Computed values

Ni3Ga on GaN(10-10) | r2SCAN with HSE06 band edges (remark: this method failed its lab check) | n-SBH 1.44 eV | p-SBH 1.71 eV
gallium (010)/corundum-structured alumina (01−12) interface | r2SCAN+rVV10 (remark: this method failed a lab check: a work of adhesion's change between two substrates) | work of separation 0.85 J/m^2 | work of adhesion (capped at twice the metal surface energy) 0.85 J/m^2 | angle of contact 111 ° [experiment: Ga on Al2O3: work of adhesion = 0.345 J/m² (liquid metal, at metal's melting point)]